Formula, Symmetry, Case, Method, Remark, Result
TlSbP2S6, P21, "Cl_S, Wyckoff site 2a, (x, y, z) = (0.33, 0.42, 0.0), atomic chemical potentials minimizing the defect formation energy", r2SCAN+rVV10 with HSE06 band edges, -, charge-state +1 formation energy (E_F at the VB maximum) -0.64 eV; charge-state -1 formation energy (E_F at the VB maximum) 2.38 eV
bixbyite In2O3, Ia-3, vacancy of O next to interstitial H, r²SCAN, the atom fills the vacancy, metastable charge-state transition level (2+/+) referenced to the VBM 0.95 eV